Calculated properties

CuAl2 intermetallic in I4/mcm, No. 140, freestanding 0.8 nm (100) film, atomic layers: 8, termination: Al on both faces, as-cut spacing to next Al layer: 1.09 Å, temperature: 300 K, transport direction: [010]
functional: PBEsol on rescaled r2SCAN geometries
remark: not checked against measurements
ballistic conductance per width: 7.87 G₀/nm
ballistic conductance per cross-sectional area: 0.761 ×10¹⁵ S/m²
ratio to the bulk's ballistic conductance per area: 0.797
ratio to the bulk's conductivity (at the same constant relaxation time): 0.851

dissociative attachment process e + BiCl2 → Cl + BiCl⁻ in the gas phase
functional: PBE0-D3(BJ)//ωB97X-D3(BJ)
remark: not checked against measurements
thermochemical threshold energy at 0 K: 1.14 eV

Si2Cl6 adsorbed on bare bixbyite In2O3(111), coverage 0.56 per nm², intact
functional: ωB97M-V//r2SCAN+rVV10
remark: not checked against measurements; at best metastable, as a reacted form is lower in r2SCAN+rVV10
adsorption energy (negative if bound): -1.12 eV

Mo in Im-3m, No. 229, C interstitial at the 1/2⟨111⟩ 71° mixed dislocation, b = 1/2⟨111⟩, ξ ∥ ⟨111⟩, (110) glide plane, defect repeated periodically every 8.1 Å along the line
functional: GGA-PBEsol
distance from C to its nearest atom (at the core): 2.08 Å
Löwdin charge of C (at the core): -0.76 e
distance of its best site from the core's centre: 1.6 Å
excess Voronoi volume of its best site in the clean core: 6.3 %

the gas-phase reaction MoO2Cl2 + H2O → MoO2Cl(OH) + HCl
functional: r2SCAN-D4//PBE0-D3(BJ)
remark: not checked against measurements
reaction enthalpy at 298 K: 23.4 kJ/mol

atomistic model 2 of SiO2 on the (001) surface of silicon, Si atom (bonded to 1 H at 1.55 Å, 1 O at 1.73 Å and 3 Si at 2.40 to 2.52 Å; bonded to the added H; 2.0 Å into the Si from the interface) at interstitial H (charge -1; 2.5 Å into the Si from the interface) in a stack
functional: HSE
remark: one small model of the interface
intrinsic-atomic-orbital (IAO) charge of Si (ground state): 0.52 e

otherwise clean Si(001)-2×1, band of the bend of SiH bonded to three Si (2 modes per cell) at the reacting site before the step H* + Cl* → HCl(g) (at neighbouring atoms of two dimers in one row (Si-H and Ge-Cl)), 2.4 nm² cell
functional: GGA-PBEsol
harmonic wavenumber (intensity-weighted mean): 562 cm-1

bare Ru(0001), reaction [C2H3O2]* + Ti(NMe2)4 → NMe2* + [C2H3O2]Ti(NMe2)3* (Ti(NMe2)4 = tetrakis(dimethylamido)titanium) at a full inhibitor layer of acetic acid (bound by AcOH → C2H3O2* + ½ H2; 7.6 per nm²), less one molecule per cell,, 1.57 nm² cell
functional: r2SCAN+rVV10
reacting Ti-O distance at the transition state: 1.97 Å
reacting Ti-N distance at the transition state: 2.98 Å
reacting N-Ru distance at the transition state: 3.20 Å

polar o-phase (Pca21) ZrO2 (010) film with 6 layers of metal ions and vacuum on both sides, polar axis along c, under +1.5% biaxial strain, clean surfaces
functional: r2SCAN+rVV10
remark: this method missed its lab check; it may have no barrier to the lower form; only metastable
change from the bulk in the spacing between cation layers 1 and 2 (counted from the surface, mean of both faces): -4.3 %
change from the bulk in the spacing between cation layers 2 and 3 (counted from the surface, mean of both faces): 0.5 %
change from the bulk in the spacing between cation layers 3 and 4 (counted from the surface, mean of both faces): -1.3 %

reaction AlHBr(a) → AlBr(a) + H(a) on Al-terminated γ-TiAl(110)
functional: harmonic transition-state theory on optB88-vdW//rev-vdW-DF2
remark: the same calculation in rev-vdW-DF2 missed its lab check on barriers; no saddle was found on the path
log10 of the forward rate constant in s⁻¹ (200 °C): 12.5
log10 of the forward rate constant in s⁻¹ (300 °C): 12.7
log10 of the forward rate constant in s⁻¹ (400 °C): 12.9
log10 of the backward rate constant in s⁻¹ (300 °C, per site at unit coverages): 8.5

aqueous half-reaction [VO(OH)3] + H2O + e⁻ ⇌ [VO(OH)3(H2O)]⁻
functional: LC-ωPBE-D3(BJ)/SMD//B3LYP-D4 with no outer waters and a literature proton hydration energy
remark: the same calculation in ωB97M-V/SMD missed its lab check; the method's mean absolute error on like measurements is 0.44 V
standard reduction potential vs SHE: -0.01 V

amorphous SiOCN network in which 11% of the atoms are hydrogen (simulation cell Si40O40N18C10H14), one Kr atom, at the migration bottleneck of one glass model, inside a ring with 7 Si, 2 N and 5 O members, centred 1.83 Å from the nearest atom before gas insertion, tightest contact 2.57 Å from guest Kr to host O
functional: r2SCAN+rVV10
remark: the glass is a bond-switching model
length of the hop over the barrier: 8.2 Å
largest net move of an atom of the glass in the hop over the barrier: 0.1 Å
barrier of that single hop from its shallower side (at coarser settings): 3.80 eV
barrier of that single hop from its deeper side (at coarser settings): 3.80 eV